Crystal, Space group, Case, Functional, Remark, Pair binding energy (positive when binding is favorable) [eV]
Cu, Fm-3m, "B-S pair (interstitial B and S on Cu's site), 108-site supercell, 1.83 Å apart, sharing no host neighbours, B beside 4 Cu", RPBE on rescaled r²SCAN geometries, not checked against measurements; the lone B has another site of nearly the same energy, 0.458